| Compound | System | Functional | Remark | Quadrupole coupling C_Q of ¹⁷O [MHz] |
|---|---|---|---|---|
| a-InGaZnO₄ (low density, 4.75 g/cc) | O atom (bonded to 2 In, 1 Ga and 1 Zn; 3.92 Å from the defect) at interstitial H (charge -1; as a hydroxyl; nearest metals In at 2.5 Å, Zn at 2.6 Å, In at 2.8 Å, Zn at 2.8 Å and Zn at 2.8 Å) | LAK on r2SCAN geometries | such values missed their lab check; a learned potential made the glass; metals trap two of the electrons, and in HSE06 such forms are almost never as stable as charge +1; includes a lasting rearrangement of the glass | 2.36 |